Computed values

PET-OMat-S (machine-learned potential) gives a neutral Te vacancy defect (Vac_Te) (next to 3 Ge) in a sheet of GeBiSbTe₄ (28-atom supercell, elemental reference states) a formation enthalpy of 1.23 eV. PBE+D3(BJ) predicts that Bi$_{\mathrm{Sb}}$ (q = 0) in rhombohedral BiSbSeTe$_2$ [R3m] ((0001) biaxial strain ε = +2.4%, 35-atom cell, relative to the pure elements) has a formation enthalpy of -0.33 eV. PET-OMAD-S (machine-learned potential) predicts that V$_{\mathrm{Sn}}$ (q = 0) in trigonal GeSi$_2$C$_2$Sn [P3m1] (24-atom cell, μ$_i$ = μ$_i$(pure element)) has a formation enthalpy of 4.28 eV. PET-OMAD-S (machine-learned potential) gives a neutral Al vacancy (site 2 of 5) in WMoAl10 [P312] (36-atom cell, from the pure elements) a formation enthalpy of 1.56 eV. vdW-DF-cx predicts that V$_{\mathrm{N}}$ (q = 0) (site 2 of 4) in monoclinic GeSi$_2$N$_4$ [P2$_1$/m] (28-atom cell, μ$_i$ = μ$_i$(pure element)) (remark: doubtful: it includes the strain energy of another functional's geometry) has a formation enthalpy of 5.37 eV. GGA-PBE gives a neutral Co vacancy in Co2HfSi2 [I4/mmm] (under -1.5% of biaxial strain in the (001) plane (on the ordered crystal's own axes), 25-atom cell, from the pure elements) a formation enthalpy of 1.46 eV. r2SCAN meta-GGA gives V$_{\mathrm{P}}$ (q = 0) (site 8 of 10) in monoclinic Al$_2$In$_2$GaP$_5$ [Pm] (40-atom cell, μ$_i$ = μ$_i$(pure element)) (remark: doubtful: it includes the strain energy of another functional's geometry) a formation enthalpy of 3.40 eV. r2SCAN+rVV10 gives V$_{\mathrm{O}}$ (q = 0) (site 4 of 4) in tetragonal Re$_3$MoO$_{12}$ [P4/mmm] (32-atom cell, μ$_i$ = μ$_i$(pure element)) (remark: doubtful: it includes the strain energy of another functional's geometry) a formation enthalpy of 3.82 eV. GGA-PBEsol predicts that V$_{\mathrm{Sn}}$ (q = 0) in rhombohedral Zn$_2$SnGeO$_6$ [R3] (40-atom cell, μ$_i$ = μ$_i$(pure element)) has a formation enthalpy of 9.33 eV. MACE-MPA-0 (machine-learned potential) gives V$_{\mathrm{Ge}}$ (q = 0) (6-fold site) in monoclinic Sn$_2$Ge$_3$SiN$_8$ [C2/m] (28-atom cell, μ$_i$ = μ$_i$(pure element)) a formation enthalpy of 5.34 eV. SevenNet-0 (machine-learned potential) gives a neutral Mn vacancy in LiMnAs [P4/nmm] (24-atom cell, from the pure elements) a formation enthalpy of 0.30 eV. GGA-PBE gives a neutral W vacancy in a sheet of WSe2 (36-atom cell, W-rich) a formation enthalpy of 5.23 eV. revTPSS predicts that Te$_{\mathrm{S}}$ (q = 0) (site 3 of 3) in trigonal MoVS$_3$Te [P3m1] (24-atom cell, μ$_i$ = μ$_i$(pure element)) (remark: doubtful: it includes the strain energy of another functional's geometry) has a formation enthalpy of 0.92 eV. r2SCAN+D3(BJ) gives V$_{\mathrm{Zr}}$ (q = 0) (site 2 of 4) in triclinic Hf$_4$Zr$_4$C$_3$N$_5$ [P1] (32-atom cell, μ$_i$ = μ$_i$(pure element)) (remark: doubtful: it includes the strain energy of another functional's geometry) a formation enthalpy of 4.50 eV. GGA-PBE predicts that O$_{\mathrm{i}}$ (q = 0) in CuAu-ordered copper indium selenide (32-atom cell, μ$_i$ = μ$_i$(pure element)) has a formation enthalpy of -0.04 eV. GGA-PBEsol gives a neutral Pd-on-Si antisite (site 2 of 2) in Pd2Si [P31m] (27-atom cell, Si-rich) a formation enthalpy of 5.45 eV. GGA-PBE predicts that a neutral Mo vacancy in MoGe2 [Pnma] (24-atom cell, Mo-rich) has a formation enthalpy of 2.39 eV. DFT-LDA predicts that Ga$_{\mathrm{In}}$ (q = 0) (next to 2 As and 2 P) in tetragonal In$_2$GaPAs$_2$ [P$\bar{4}$m2] (24-atom cell, μ$_i$ = μ$_i$(pure element)) (remark: doubtful: it includes the strain energy of another functional's geometry) has a formation enthalpy of -0.16 eV. GGA-PBE gives a neutral La interstitial in LaYNb2O8 [C2] (24-atom cell, from the pure elements) (remark: doubtful: it includes the strain energy of another functional's geometry) a formation enthalpy of 5.02 eV. DFT-LDA predicts that Se$_{\mathrm{i}}$ (q = 0) in monoclinic BiSb$_3$Se$_3$Te$_3$ [Cm] (30-atom cell, μ$_i$ = μ$_i$(pure element)) (remark: doubtful: it includes the strain energy of another functional's geometry) has a formation enthalpy of 1.10 eV. MACE-MPA-0 (machine-learned potential) gives Ti$_{\mathrm{Al}}$ (q = 0) (next to 4 Al, 4 Co and 4 Ta) in tetragonal TiTaCo$_3$Al$_3$ [P$\bar{4}$m2] (32-atom cell, μ$_i$ = μ$_i$(pure element)) a formation enthalpy of 0.46 eV. PW91 gives V$_{\mathrm{Te}}$ (q = 0) (next to 4 Zn) in orthorhombic CdHg$_2$Zn$_2$Te$_5$ [Imm2] (30-atom cell, μ$_i$ = μ$_i$(pure element)) (remark: doubtful: it includes the strain energy of another functional's geometry) a formation enthalpy of 2.74 eV. PET-OMat-S (machine-learned potential) gives V$_{\mathrm{Mo}}$ (q = 0) in hexagonal NbMoSe$_4$ [P$\bar{6}$m2] (24-atom cell, μ$_i$ = μ$_i$(pure element)) (remark: doubtful: it includes the strain energy of another functional's geometry) a formation enthalpy of 4.90 eV. GGA-PBEsol gives V$_{\mathrm{Ti}}$ (q = 0) in cubic Rb$_4$TiSe$_4$ [P$\bar{4}$3m] (36-atom cell, μ$_i$ = μ$_i$(pure element)) a formation enthalpy of 7.17 eV.